We ran MACE-MPA-0 (machine-learned potential) on Ba5Mg in C2/m and found that its average volume per atom is 55.5 Å³/atom.

We ran PBEsol on the (11-20) MgCdSe2 surface in R-3m (7.9 Å thick layer) and found that its electron affinity is 4.50 eV.